Computed values

amorphous InGaZnO4 (cooled at 270 K/ps), O atom (of a hydroxyl; neighbours Zn at 2.08 Å (which has 4 O), In at 2.22 Å (6 O), In at 2.25 Å (6 O); H at 0.971 Å; 0.97 Å from the defect) at interstitial H (charge +1; as a hydroxyl; nearest metals In at 2.7 Å, Zn at 2.8 Å, In at 2.8 Å, In at 3.1 Å and In at 3.1 Å) | LAK ΔSCF on r²SCAN geometries (remark: a learned potential made the glass; includes a lasting rearrangement of the glass; without the cell's charged background, about 0.2 eV higher per unit of positive charge) | core-level O 1s binding-energy shift (relative to its element's mean in the defect-free film): 1.62 eV
amorphous Al2O3/amorphous InGaZnO4 heterostructure, O atom (bonded to 3 Al at 1.73 to 1.94 Å; 2.5 Å from the defect's centre; 5.1 Å into the amorphous Al2O3 from the interface) at an O vacancy (charge +2; 5.1 Å into the amorphous Al2O3 from the interface) in a stack | r²SCAN ΔSCF on HSE06 geometries (remark: atoms' shifts narrowly missed their lab check; one small model of the interface; includes a wider rearrangement of the stack) | core-level O 1s binding-energy shift (relative to the same atom without the defect): 0.98 eV